Ga2AlAsP2 in C2221 / DFT-PBEsol / volume per atom 21.0 Å³/atom
In5As2P2Sb in P1, P1 atomic arrangement with 56% mixed pairs / DFT (r2SCAN) / volume per atom 28.5 Å³/atom
CsRb2ReO4 in P-42_1m / DFT-PBEsol / volume per atom 21.6 Å³/atom
HfTa2Zn3 in P4/mmm / PET-OMat-S (machine-learned potential) / volume per atom 16.8 Å³/atom
CH4N2O in P21212, at 1 GPa / PET-MAD-S 1.6+D3(BJ) (machine-learned potential) / volume per atom 7.6 Å³/atom
CsVCl6 in C2/m / DFT (r2SCAN) / volume per atom 31.0 Å³/atom
PdAuP2 in P-3m1, at a pressure of 2 GPa / DFT (r2SCAN) / volume per atom 16.7 Å³/atom
Rb2CuPo2 in Ibam, biaxially strained by +1% in the (001) plane / DFT-PBEsol / volume per atom 39.3 Å³/atom
In4AlPSb4 in R3m / PET-OMat-S (machine-learned potential) / volume per atom 33.1 Å³/atom
Sr4Ni3P in Pmm2 / DFT (r2SCAN) / volume per atom 25.8 Å³/atom
WAl in I4_1/amd / DFT (r2SCAN) / volume per atom 15.2 Å³/atom
Fe5Ni6Ge in C2/m / DFT (r2SCAN) / volume per atom 11.3 Å³/atom
FeNiAl2 in P4/mmm / MS0 / volume per atom 11.6 Å³/atom
BaIrGeO6 in P312 / SevenNet-l3i5 (machine-learned potential) / volume per atom 15.0 Å³/atom
Rb2PbCl4 in C2/m / DFT (r2SCAN) / volume per atom 32.4 Å³/atom
SrCuO6I in P-31c, biaxially strained by -2% in the (0001) plane / DFT (r2SCAN) / volume per atom 13.4 Å³/atom